Computed values

- CrNi2Pd (P4/mmm): r2SCAN interband ε$_2$ averaged over 800–2500 nm 66
- intermetallic Y$_3$Sc$_2$In$_3$ (Immm): r2SCAN interband ε$_2$ averaged over 800–2500 nm 29